Computed values

At the HSE06 level, CoPt6Cu (space group P4/mmm, No. 123) shows a calculated bandgap energy of 0.00 eV.
At the HSE06 level, Li3IrH4 (space group Cmcm, No. 63) shows a calculated bandgap energy of 0.65 eV.
At the HSE06 level, KPb2IO6 (space group P2_1/c, No. 14) shows a calculated bandgap energy of 4.26 eV.
According to HSE06, Mo2O3(PO4)2 (space group P2_1/m, No. 11) has a calculated bandgap energy of 3.14 eV.
According to r²SCAN, Ca2OSe (space group P4/nmm, No. 129) has a calculated bandgap energy of 2.92 eV.
According to HSE06, Cu2FeTi3S8 (space group R-3m, No. 166) has a calculated bandgap energy of 0.21 eV.
At the HSE06 level, NaEuSiO4 (space group Pnma, No. 62) shows a calculated bandgap energy of 3.42 eV.
At the HSE06 level, Cs3Ag2PdCl9 (space group P-3m1, No. 164) shows a calculated bandgap energy of 0.00 eV.
According to r²SCAN, Sc2Zn4Al3 (space group Cmce) has a calculated bandgap energy of 0.00 eV.
According to HSE06, Co2PdTa4Se12 (space group C2/m) has a calculated bandgap energy of 0.00 eV.
At the HSE06 level, dipotassium sodium aluminum hexafluoride (space group Fm-3m, No. 225) shows a calculated bandgap energy of 9.51 eV.
According to HSE06, Li2PbThCl8 (space group P-1, No. 2) has a calculated bandgap energy of 5.00 eV.
At the GW (G0W0@r²SCAN) level, ordered Na0.25Li0.75NH2 (space group I-4, No. 82) shows a calculated bandgap energy of 5.93 eV.
According to HSE06, NaLiP2O6 (space group C2/c) has a calculated bandgap energy of 7.66 eV.
At the HSE06 level, C15H17O4P (space group P2_1, No. 4) shows a calculated bandgap energy of 3.72 eV.
At the HSE06 level, ordered Cs0.5Rb0.5YbP (space group P4mm, No. 99) shows a calculated bandgap energy of 1.51 eV.
According to HSE06, PbCu2(TeO3)2Cl2 (space group P2_1, No. 4) has a calculated bandgap energy of 3.33 eV.
According to HSE06, K3Co2O4 (space group C2/c, No. 15) has a calculated bandgap energy of 2.61 eV.
At the HSE06 level, C6H8N2OS (space group P2_1/c, No. 14) shows a calculated bandgap energy of 4.41 eV.
According to HSE06, CeAg2UO2Te2 (space group P4mm, No. 99) has a calculated bandgap energy of 0.88 eV.
According to HSE06, Na4GaCr3O8 (space group R-3m, No. 166) has a calculated bandgap energy of 4.94 eV.
According to HSE06, CsBiP2S6 (space group P2_1, No. 4) has a calculated bandgap energy of 3.24 eV.
According to r²SCAN, LaPtIn5 (space group P4/mmm) has a calculated bandgap energy of 0.00 eV.
According to HSE06, As2OS2 (space group P-1, No. 2) has a calculated bandgap energy of 2.13 eV.